First-principles data

- Ru(0001), with a quarter layer of O in hcp hollows (2×2), O atom (bonded to Mo, and to 2 Ru of the surface) of intact adsorbed MoO2Cl2, coverage 0.99 per nm²: RPBE ΔSCF on r2SCAN+rVV10 geometries (remark: not checked against measurements; at best metastable, as a reacted form is lower) O 1s binding energy plus the adsorbate-free surface's work function minus the 1s binding energy of O bonded to Mo in gaseous MoO2Cl2 -3.33 eV
- amorphous In-Ga-Zn-O (In:Ga:Zn = 2:1:1), O atom (neighbours Ga at 1.90 Å (which has 4 O), In at 2.12 Å (5 O), In at 2.29 Å (6 O), In at 2.32 Å (5 O)), undefected host, quenched structure no. 5: LAK ΔSCF on r2SCAN geometries (remark: not checked against measurements; a learned potential made the glass) O 1s core-level shift (CLS) from the mean O binding energy in the pristine film 0.36 eV
- amorphous In-Ga-Zn-O (In:Ga:Zn = 3:1:1), O atom (neighbours Ga at 1.84 Å (which has 3 O), Ga at 2.02 Å (5 O), In at 2.05 Å (5 O); 2.91 Å from the defect) at an O vacancy holding one H (charge -1; as H on metal; the missing O was bonded to 2 In and 1 Ga; nearest metals Ga at 1.9 Å, In at 2.2 Å, In at 2.5 Å, In at 3.5 Å and In at 3.7 Å): LAK ΔSCF on r2SCAN geometries (remark: not checked against measurements; a learned potential made the glass; it may ionize in a larger cell; metals trap two of the electrons, and in HSE06 such forms are almost never as stable as charge +1; without the cell's charged background, about 0.2 eV higher per unit of positive charge) O 1s core-level shift (CLS) from the mean O binding energy in the pristine film -0.28 eV
- amorphous In-Ga-Zn-O (In:Ga:Zn = 3:1:2), O atom (neighbours Zn at 1.95 Å (which has 4 O), In at 2.04 Å (5 O), In at 2.08 Å (5 O); 3.53 Å from the defect) at an O vacancy holding one H (charge -1; as H on metal; the missing O was bonded to 1 In, 1 Ga and 2 Zn; nearest metals Zn at 1.9 Å, Ga at 1.9 Å, Zn at 2.4 Å, In at 3.2 Å and Ga at 3.4 Å): HSE06 ΔSCF on r2SCAN geometries (remark: not checked against measurements; a learned potential made the glass; it may ionize in a larger cell; metals trap two of the electrons, and in HSE06 such forms are almost never as stable as charge +1; without the cell's charged background, about 0.2 eV higher per unit of positive charge) O 1s core-level shift (CLS) from the mean O binding energy in the pristine film -0.54 eV
- monoclinic HfO2 (space group P21/c), lithium at an interstitial site, charge +1, atom: O with 1 Li at 1.81 Å and 3 Hf at 2.11 to 2.16 Å, 1.8 Å from the defect: HSE06 ΔSCF on r2SCAN geometries (remark: such values missed their lab check) O 1s XPS chemical shift vs. the equivalent site in the defect-free crystal 0.47 eV, O 1s core-level binding energy shift relative to the average over O sites in the perfect crystal 0.21 eV
- SiO2 on Si0.5Ge0.5(001) strained to Si, O atom (bonded to 2 Si at 1.61 to 1.67 Å with an angle of 134°; 3.0 Å from the defect's centre; 1.4 Å into the amorphous SiO2 from the interface) at a Si dangling bond (backed by two Si and one Ge, a centre of the Pb family) with B in place of the Si (charge -1; spin moment 1 μB; 1.1 Å into the Si0.5Ge0.5 from the interface) in a stack: HSE06 ΔSCF (remark: atoms' shifts narrowly missed their lab check; one small model of the interface; the alloy is an ordered stand-in; the mean of any spin-split line) oxygen 1s binding energy minus its average over the interior of the amorphous SiO2 lacking the defect -1.42 eV
- TiN(111) with a mixed O/OH termination (O:OH = 2:1) filling all sites of the next N layer, O atom (bonded to 3 Ti of the surface) of reacted O3 (split into O (on Ti) and O2 (on Ti)), surface coverage 1.08 nm⁻²: RPBE ΔSCF on r2SCAN+rVV10 geometries (remark: not checked against measurements; an idealized termination; other products may be lower) O 1s binding energy shift relative to O bonded to O in gas-phase O3, after adding the work function of the adsorbate-free surface -7.73 eV
- SiO2/Si(111) interface, O atom (bonded to 1 H at 0.97 Å and 2 Si at 1.75 to 1.86 Å; bonded to the added H; 1.0 Å into the amorphous SiO2 from the interface) at interstitial H (charge +1; 1.2 Å into the amorphous SiO2 from the interface) in a stack: HSE06 ΔSCF (remark: atoms' shifts narrowly missed their lab check; one small model of the interface; a lower structure may be missing) O 1s chemical shift relative to the same atom in the absence of the defect 3.52 eV
- Co(0001) (clean surface), O atom (bonded to 3 Co of the surface) of the adsorbed product of the step MoO2Cl2 → MoOCl2* + O*, surface coverage 1.19 nm⁻²: RPBE ΔSCF on r2SCAN+rVV10 geometries (remark: not checked against measurements; the product may have lower forms) O 1s binding energy plus the adsorbate-free surface's work function minus the 1s binding energy of O bonded to Mo in gaseous MoO2Cl2 -3.99 eV
- amorphous In-Zn oxide (In:Zn = 2:1), hydroxyl's O at interstitial H (charge +1): r2SCAN ΔSCF (remark: a learned potential made the glass; without the cell's charged background, about 0.2 eV higher per unit of positive charge; some sites include a lasting rearrangement of the glass) average O 1s binding energy shift of 8 sites with respect to the O average in the defect-free film 1.52 eV, O 1s BE shift vs. the defect-free film's O mean (lowest of 8 sites) 0.94 eV, XPS binding-energy shift of O 1s from the oxygen average in the defect-free film (highest value among 8 sites) 2.26 eV
- α-cristobalite SiO2(101) with 4.9 Q³ silanols/nm², O atom (in C3H7O2Si; bonded to C; accepting 2 H bonds from O) of the adsorbed product of the step O-SiMe2(NMe2)* + HCOOH → O-SiMe2(O2CH)* + HNMe2 (earlier: SiMe2(NMe2)2 binds at O-H and loses NMe2 as HNMe2), surface coverage 0.61 nm⁻²: HSE06 ΔSCF on r2SCAN+rVV10 geometries (remark: not checked against measurements; the product may have lower forms) O 1s core-electron binding energy shift (ΔCEBE) relative to O bound to C in an isolated HCOOH molecule -0.05 eV
- amorphous HfO2/amorphous InGaZnO4 heterostructure, O atom (bonded to 1 H at 0.99 Å, 1 Zn at 1.99 Å and 1 Hf at 2.10 Å; bonded to the added H; 0.7 Å into the amorphous InGaZnO4 from the interface) at an O vacancy with added H (charge +3; 0.2 Å into the amorphous InGaZnO4 from the interface) in a stack: r2SCAN ΔSCF on HSE06 geometries (remark: atoms' shifts narrowly missed their lab check; one small model of the interface; includes a wider rearrangement of the stack; atoms move off their sites; the passivant doesn't stay bonded at the defect) O 1s chemical shift relative to the same atom in the absence of the defect 1.22 eV